Simulation summary

| compound | system | functional | remark | result |
|---|---|---|---|---|
| O-vacancy center plus extra F in the near-interface region of the Al₂O₃/Ge(001) structure | 0.4 Å into amorphous Al₂O₃ from interface 1, the upper Ge(001) face against Al₂O₃ | r²SCAN | one site in one model; includes a wider rearrangement of the stack; not checked against measurements | passivation reaction energy (negative if exothermic) exchanging atoms with F2 molecules (Fermi level at mid-gap of Ge) -3.80 eV; passivation reaction energy (negative if exothermic) from HF, releasing 1/2 H2 (Fermi level at mid-gap of Ge) -0.99 eV |
| near-interfacial V_O defect with one F atom added, a-Hf₀.₅Zr₀.₅O₂ on a-SiO₂ | 0.3 Å into the a-Hf₀.₅Zr₀.₅O₂ from interface 1 | r²SCAN | one site in one model; a lower structure may be missing; not checked against measurements | passivation reaction energy (negative if exothermic) exchanging atoms with F2 molecules (Fermi level at mid-gap of amorphous Hf0.5Zr0.5O2) -5.13 eV; passivation reaction energy (negative if exothermic) from HF, releasing 1/2 H2 (Fermi level at mid-gap of amorphous Hf0.5Zr0.5O2) -2.32 eV |
| C_O with added F near the a-HfO₂/a-In₂O₃ interface | 6.4 Å into the a-In₂O₃ from interface 1 | HISS | one site in one model; includes a wider rearrangement of the stack; a lower state of another sort isn't counted; an unsure charge correction; its depth differs with its charge; not checked against measurements | passivation reaction energy (negative if exothermic) exchanging atoms with F2 molecules (Fermi level at mid-gap of amorphous In2O3) -2.53 eV; passivation reaction energy (negative if exothermic) from HF, releasing 1/2 H2 (Fermi level at mid-gap of amorphous In2O3) 0.51 eV |
| nitrogen dangling bond with three Ga neighbours plus an added F atom, near the interface of Si₃N₄ grown on the polar faces of GaN | N-face GaN(0001̄)/Si₃N₄, interface no. 2, 1.0 Å on the GaN side | HSE | one site in one model; the site was built around H, so may be tight; a lower structure may be missing; the passivant doesn't stay bonded at the defect; the defect moves or rebonds away from this site; its depth differs with its charge; not checked against measurements | passivation reaction energy (negative if exothermic) exchanging atoms with F2 molecules (Fermi level at mid-gap of GaN) -2.24 eV; passivation reaction energy (negative if exothermic) from HF, releasing 1/2 H2 (Fermi level at mid-gap of GaN) 0.67 eV |
| an O vacancy with added 2 F near the interface of monoclinic HfO2(001) on amorphous SiO2 | 0.6 Å into the amorphous SiO2 from interface 1 | r²SCAN | one site in one model; not checked against measurements | passivation reaction energy (negative if exothermic) exchanging atoms with F2 molecules (Fermi level at mid-gap of monoclinic HfO2) -7.71 eV; passivation reaction energy (negative if exothermic) from 2 HF, releasing H2 (Fermi level at mid-gap of monoclinic HfO2) -2.08 eV |
| near-interface Si dangling bond (three O neighbours) with an extra F, SiO₂ on Si(110) model 2 | 3.5 Å into the a-SiO₂ from interface 1 | r²SCAN | one site in one model; the site was built around H, so may be tight; a lower structure may be missing; not checked against measurements | passivation reaction energy (negative if exothermic) exchanging atoms with F2 molecules (Fermi level at mid-gap of Si) -5.89 eV; passivation reaction energy (negative if exothermic) from HF, releasing 1/2 H2 (Fermi level at mid-gap of Si) -3.07 eV |
| an N dangling bond (backed by three Ga) with added F near the interface of SiO2 on the polar faces of Al0.25Ga0.75N | 1.1 Å into the Al0.25Ga0.75N from interface 2, the N face, (000-1), of Al0.25Ga0.75N against SiO2 | HSE | one site in one model; the site was built around H, so may be tight; a lower structure may be missing; not checked against measurements | passivation reaction energy (negative if exothermic) exchanging atoms with F2 molecules (Fermi level at mid-gap of Al0.25Ga0.75N) -1.13 eV; passivation reaction energy (negative if exothermic) from HF, releasing 1/2 H2 (Fermi level at mid-gap of Al0.25Ga0.75N) 1.77 eV |